Computed values

the zinc vanadium fluoride ZnVF₄ (I4₁md, tetragonal) was studied in HSE06 hybrid DFT, where its computed band gap equals 2.52 eV.
Within HSE06 hybrid DFT, the lanthanum iridium bromide La₄IrBr₅ (C2/m, monoclinic) is found to have a computed band gap of 0.00 eV.